First-principles data

formula & symmetry & case & theory & remark & result \\
\hline
pristine rhodium (111) substrate & - & intact adsorbed CoCp2, surface coverage 1.01 nm⁻² & r2SCAN on r2SCAN+rVV10 geometries & partly dissociated, with a bond stretched by over 18%; includes a rearrangement of the slab & work function with the adsorbate 3.66 eV \\
isolated Pd adatom on Os(0001) at an A step (square microfacet) & - & - & DFT-PBEsol & the same calculation in r2SCAN+rVV10 missed its lab check on metal adatoms & adsorption energy at the step's foot, from the free atom (negative if bound) -5.410 eV \\
bulk CdF2 & Fm-3m & etch reaction CdF2(s) + HCOOH(g) → CdF(HCOO)(g) + HF(g) & RPBE//r2SCAN+rVV10 & only r2SCAN+rVV10 has a lab check's verdict & overall reaction energy per atom removed 1.31 eV \\
reaction Mo(CH2CHCH2)Cp(CO)2* → Mo(CH2CHCH2)(CO)2* + (Cp)* on Mo(321) precovered with 10.8 O per nm² & - & surface cell area 1.67 nm² & harmonic transition-state theory on RPBE//rev-vdW-DF2 & an adsorbed state may be short-lived; it may split as it lands; the barrier may be far too high, as the path may not begin at the reactant's lowest pose; the layer rearranges into a higher form than its reference, and a lower one may exist; the path may rise further; only an estimate, as no saddle converged; may be too fast, as any rise to the separated fragments isn't counted; the reactant is unbound in this method, so this means little & log10 of the forward rate constant in s⁻¹ (200 °C) -23.7; log10 of the forward rate constant in s⁻¹ (300 °C) -18.0; log10 of the forward rate constant in s⁻¹ (400 °C) -14.0 \\